First-principles data

With RPBE on rescaled rev-vdW-DF2 geometries, we obtain for Pt in place of one Co atom 0.1 Å below the Co/Si-terminated CoSi(100) surface (remark: the same calculation in rev-vdW-DF2 missed its lab check on pure metals; the clean slab may be magnetic) a substitution energy (Pt taken from solid Pt, Co returned to ferromagnetic solid Co) of -0.78 eV.
With HISS, we obtain for a sulfur atom occupying an oxygen lattice site (SO) in rock salt MgO (net spin 0 μB at charge +2 and 1 μB at charge +1) (remark: a lower electronic state was found; such values missed their lab check) a vertical emission energy if radiative (electron capture at charge +2) of 2.88 eV and a vertical photoionization energy (hole release from charge +2) of 4.93 eV.
Calculations on an O atom (bonded to 2 In, 1 Ga and 1 Zn; 3.91 Å from the defect) at interstitial H (charge +1; as a hydroxyl; nearest metals In at 2.6 Å, In at 2.6 Å, In at 3.0 Å, Ga at 3.0 Å and Zn at 3.3 Å) in a-InGaZnO$_{4}$ at a low density of 4.75 g/cm³ with LAK on r²SCAN geometries (remark: such values missed their lab check; a learned potential made the glass) yield a quadrupole coupling C_Q of ¹⁷O of -2.82 MHz.
With rev-vdW-DF2//r²SCAN+rVV10, we obtain for the reaction benzotriazole → C6H4N3* + H* (by N-H scission, opening one of the surface's Si-O bonds) on methylated a-SiO$_{2}$ slab modeling SiOCH, bearing 2.8 Si-CH$_{3}$ groups and 1.4 OH groups per nm² (1.45 nm² cell) (remark: r2SCAN+rVV10 missed its lab check on barriers; one patch of a glass that a learned potential made; the slab may have a lower form) an activation barrier (from the adsorbed state) of 1.95 eV and a transition-state energy (relative to the separated reactants) of 1.05 eV.